Simulation summary

Co₃O₂F₄ (space group P2₁/c) by r2SCAN+U => total magnetic moment per atom 0.0 μB per atom
NaLi₂CeI₆ (space group R3) by r2SCAN+U => total magnetic moment per atom 0.1 μB per atom
Ca₂Ni₃IrAs₄ (space group P-4m2) by r2SCAN => total magnetic moment per atom 0.1 μB per atom
Eu₂RhAl₄Ge₂ (space group I4/mmm) by r2SCAN => total magnetic moment per atom 0.0 μB per atom